DFT results

LaScGeH (I4/mmm) / DFT (PBEsol) / resistivity of a square wire of width 8 nm at 300 K 53.7 μΩ cm
AuCu3-type YIn3 (Pm-3m) / DFT (PBEsol) / resistivity of a square wire of width 8 nm at 300 K 27.9 μΩ cm
NbPtAu (Imm2) / DFT (PBEsol) / resistivity of a square wire of width 8 nm at 300 K 21.0 μΩ cm
MgHf2N3 (P-3m1) / DFT (PBEsol) / resistivity of a square wire of width 8 nm at 300 K 41.8 μΩ cm
Zr6RuTe2 (P-62m) / DFT (PBEsol) / resistivity of a square wire of width 8 nm at 300 K 30.6 μΩ cm
TaAu2 (P6/mmm) / DFT (PBEsol) / resistivity of a square wire of width 8 nm at 300 K 9.1 μΩ cm
Li2PdGa (F-43m) / DFT (PBEsol) / resistivity of a square wire of width 8 nm at 300 K 19.7 μΩ cm
LiPd4H3 (I-4m2) / DFT (PBEsol) / resistivity of a square wire of width 8 nm at 300 K 12.6 μΩ cm
TaPt (P4/mmm) / DFT (PBEsol) / resistivity of a square wire of width 8 nm at 300 K 15.8 μΩ cm
Th3RhAl5 (P-62m) / DFT (PBEsol) / resistivity of a square wire of width 8 nm at 300 K 43.7 μΩ cm
LiCa2NiN2 (Pmmm) / DFT (PBEsol) / resistivity of a square wire of width 8 nm at 300 K 3.3 μΩ cm
CaPdBi (F-43m) / DFT (PBEsol) / resistivity of a square wire of width 8 nm at 300 K 44.4 μΩ cm
CrB-type ScSi / DFT (PBEsol) / resistivity of a square wire of width 8 nm at 300 K 13.3 μΩ cm
Rh2BeZn (P4/mmm) / DFT (PBEsol) / resistivity of a square wire of width 8 nm at 300 K 15.2 μΩ cm
NaRuP (P4/nmm) / DFT (PBEsol) / resistivity of a square wire of width 8 nm at 300 K 29.2 μΩ cm
Hf3Zr3PdBi2 (P-62m) / DFT (PBEsol) / resistivity of a square wire of width 8 nm at 300 K 23.9 μΩ cm